Simulation summary

* LiMg2FeO4 (Pmn21): r2SCAN+U+rVV10, with HSE06's ε∞ g33,max 243.4 mV m/N, highest piezoelectric coupling k² for thickness-longitudinal vibration 25.1 %, maximum thickness-shear electromechanical coupling coefficient k² 32.4 %, maximum energy harvesting figure of merit e31,f²/ε 32.9 GPa